DFT results

1. Ce2ZnNiN (P4/mmm): rMS-RPBEl calculated bandgap 0.00 eV
2. delafossite copper aluminum oxide (R-3m), uniaxially strained by +2% along [0001], zero transverse strain: hybrid DFT (HSE06) calculated bandgap 3.26 eV
3. MoCo3Si4 (molybdenum cobalt silicide) (R3), biaxial ε∥ = +1.5%, (10-10) plane: GAM calculated bandgap 0.00 eV
4. GaSCl (P3m1): DFT (LDA) calculated bandgap 2.27 eV